Calculated properties

When W4Ge3Si5 [#38] is calculated with r2SCAN+rVV10, the electronic density of states near the Fermi level (within about 0.4 eV) is 0.144 states/eV per atom. When Sn3Si4Ge [R3] is calculated with r²SCAN, the electronic density of states near the Fermi level (within about 0.4 eV) is 0.217 states/eV per atom and the formation energy referenced to the R3 phases of Sn3Ge5 and Sn3Si5 is 8.430 meV atom⁻¹. When a substitutional bismuth impurity at the tellurium site (site 2 of 3) in Pt4Te7S [#143] (1 in 21) is calculated with rVV10, the electronic density of states near the Fermi level (within about 0.4 eV) is 0.387 states/eV per atom. We ran PBE+D3(BJ) on SrAl2Si2 [#164] and found that its electronic density of states near the Fermi level (within about 0.4 eV) is 0.144 states/eV per atom. When a substitutional aluminum impurity at the cobalt site (site 2 of 3) in FeCo5 [#187] (20% Al) is calculated with r²SCAN, the electronic density of states near the Fermi level (within about 0.4 eV) is 0.812 states/eV per atom, the spin polarization around the Fermi energy is -64.87 %, the total spin moment per cell is 9.281 Bohr magnetons and the largest atomic spin magnetic moment is 2.991 Bohr magnetons. We ran GFN1-xTB (tight binding) on a substitutional aluminum impurity at the silicon site in Si4Ge3C [#215] (12.5% Al) and found that its electronic density of states near the Fermi level (within about 0.4 eV) is 0.299 states/eV per atom. When Ge substituting for Si (site 3 of 4) in TiTaSi4 [Amm2] (5% Ge) is calculated with GGA-PBEsol, the electronic density of states near the Fermi level (within about 0.4 eV) is 0.408 states/eV per atom. When nickel at a substitutional site in bcc Fe [#229] (12.5% Ni) is calculated with GGA-PBE, the electronic density of states near the Fermi level (within about 0.4 eV) is 0.935 states/eV per atom, the spin polarization around the Fermi energy is -22.36 %, the total spin moment per cell is 18.38 Bohr magnetons and the largest atomic spin magnetic moment is 2.574 Bohr magnetons. We ran GGA-PBE on a substitutional gallium impurity at the tin site in Si2GeSn [#160] (1 in 7) and found that its electronic density of states near the Fermi level (within about 0.4 eV) is 0.120 states/eV per atom. When TiVSi4 [#6] is calculated with r2SCAN+D3(BJ), the electronic density of states near the Fermi level (within about 0.4 eV) is 0.412 states/eV per atom. When a substitutional bismuth impurity at the silicon site in TaSiC2 [#156] (1 in 9) is calculated with DFT-LDA, the electronic density of states near the Fermi level (within about 0.4 eV) is 0.348 states/eV per atom. We ran r2SCAN+rVV10 on a neutral missing selenium atom in HfSnS2Se2 [#10] (under +0.5% of biaxial strain in the (100) plane, 24-atom cell) and found that its electronic density of states near the Fermi level (within about 0.4 eV) is 0.098 states/eV per atom. We ran r²SCAN on a neutral missing zirconium atom in D023 ZrAl3 [#139] (40-atom cell) and found that its electronic density of states near the Fermi level (within about 0.4 eV) is 0.270 states/eV per atom. We ran optB88-vdW on TaW3S6Te2 [#156] (remark: doubtful) and found that its electronic density of states near the Fermi level (within about 0.4 eV) is 0.265 states/eV per atom. When Fe substituting for Pd (next to 3 Au, 2 In, 3 Pd and 3 Sn) in Pd2AuInSn [P3m1] (1 in 12) is calculated with GGA-PBEsol, the electronic density of states near the Fermi level (within about 0.4 eV) is 0.460 states/eV per atom, the spin polarization around the Fermi energy is -11.55 % and the largest atomic spin magnetic moment is 1.883 Bohr magnetons. When neutral antimony on the indium site (site 1 of 2) in In2GaSb3 [#156] (under +2% of biaxial strain in the (0001) plane ({111} on the underlying cubic axes), 24-atom cell) is calculated with DFT-LDA, the electronic density of states near the Fermi level (within about 0.4 eV) is 0.182 states/eV per atom.